Simulation summary

Within r2SCAN, RhNiTi4 in P4/mmm is found to have a unit-cell parameter a of 3.029 Å, a cell parameter along the c axis of 9.728 Å, a density of 6.569 g/cm^3, a nearest-neighbor distance averaged over all atoms of 2.645 Å, a shortest Rh nearest-neighbour distance of 2.673 Å and a maximum distance from Rh to its first-shell neighbors of 2.673 Å.
ZnNb4C2As in P-6m2 (+1.5% biaxial strain in the (0001) plane) was studied in r2SCAN, where its unit-cell parameter a equals 3.300 Å, its cell parameter along the c axis equals 12.47 Å, its density equals 7.569 g/cm^3, its nearest-neighbor distance averaged over all atoms equals 2.346 Å, its shortest Nb nearest-neighbour distance equals 2.193 Å and its maximum distance from Nb to its first-shell neighbors equals 2.254 Å.
AlAsS2 in P2/c was studied in r2SCAN, where its unit-cell parameter a equals 7.929 Å, its cell parameter along the b axis equals 3.417 Å, its cell parameter along the c axis equals 5.928 Å, its density equals 3.548 g/cm^3, its nearest-neighbor distance averaged over all atoms equals 2.405 Å and its conventional-cell β equals 104.6 degrees.
Within r2SCAN, SnPbSi6C4Ge4 in Amm2 is found to have a unit-cell parameter a of 6.435 Å, a cell parameter along the b axis of 7.795 Å, a cell parameter along the c axis of 10.70 Å, a density of 5.154 g/cm^3 and a nearest-neighbor distance averaged over all atoms of 2.089 Å.
spinel GeFe2O4 (-3% biaxial strain in the (111) plane) was studied in r2SCAN, where its unit-cell parameter a equals 8.333 Å, its density equals 5.719 g/cm^3, its nearest-neighbor distance averaged over all atoms equals 1.861 Å, its shortest Fe nearest-neighbour distance equals 2.089 Å, its maximum distance from Fe to its first-shell neighbors equals 2.143 Å and its perpendicular strain ε⊥ along the (111) normal equals 3.925 %. As measured, unstrained GeFe2O4 (brunogeierite, Fd-3m) has a density of 5.51 g/cm³ (calculated from X-ray cell). As measured, unstrained GeFe2O4 (spinel, Fd-3m) has a = 8.411 Å.
Cd3V in Pm-3m was studied in r2SCAN (remark: not the ground state), where its unit-cell parameter a equals 4.291 Å, its density equals 8.160 g/cm^3, its nearest-neighbor distance averaged over all atoms equals 3.034 Å, its shortest V nearest-neighbour distance equals 3.034 Å and its maximum distance from V to its first-shell neighbors equals 3.034 Å.
IrRuY in Imma was studied in r2SCAN, where its unit-cell parameter a equals 5.161 Å, its cell parameter along the b axis equals 5.410 Å, its cell parameter along the c axis equals 7.643 Å, its density equals 11.89 g/cm^3, its nearest-neighbor distance averaged over all atoms equals 2.771 Å and its shortest Ru nearest-neighbour distance equals 2.581 Å.
ordered W0.75Mo0.25Si2 in Cmmm was studied in r2SCAN, where its unit-cell parameter a equals 6.426 Å, its cell parameter along the b axis equals 15.61 Å, its cell parameter along the c axis equals 3.210 Å, its density equals 8.993 g/cm^3, its nearest-neighbor distance averaged over all atoms equals 2.588 Å and its shortest Si nearest-neighbour distance equals 2.572 Å.